Calculated properties

formula	system	theory	remark	result
hydroxylated monoclinic ZrO2(-111), with 4.5 bridging OH per nm², carrying the product of Ru(dmbd)(CO)3 → Ru(dmbd)(CO)2* + CO	reaction Ru(dmbd)(CO)2* + H2 → RuH(CO)2(dmbd·H)*, 1.33 nm² supercell	r2SCAN+rVV10	-	r(H–C) for the bond formed, product structure 1.12 Å; r(Ru–H) for the bond formed, product structure 1.65 Å
4H-SiC(0001) slab with every top-layer silicon atom terminated by one OH group	reaction O-H* + Mo(PhEt)2 → O-Mo(PhEt)(PhEt·H)* (Mo(PhEt)2 = bis(ethylbenzene)molybdenum), 0.98 nm² supercell	r2SCAN+rVV10	on the hexagonally stacked one of this polytype's two terraces; the path runs on past a lower product	r(H–C) for the bond formed, product structure 1.17 Å; Mo-O distance in the product between the atoms that were meant to bond 2.58 Å
Cu2O(100) with 5.6 bridging OH per nm² (a model of copper's native oxide), carrying the product of Mo(cht)(CO)3 → Mo(cht)(CO)2* + CO	reaction Mo(cht)(CO)2* + H2 → MoH(CO)2(cht·H)*, 1.43 nm² cell	r2SCAN+rVV10	the reference surface relaxed to a lower form	r(H–C) for the bond formed, product structure 1.17 Å; r(Mo–H) for the bond formed, product structure 1.85 Å
hydroxylated α-cristobalite SiO2(101) (4.9 single silanols/nm²)	reaction O-H* + Mo(PhEt)2 → O-Mo(PhEt)(PhEt·H)* (Mo(PhEt)2 = bis(ethylbenzene)molybdenum), 1.63 nm² supercell	r2SCAN+rVV10	-	r(H–C) for the bond formed, product structure 1.09 Å; r(Mo–O) for the bond formed, product structure 2.15 Å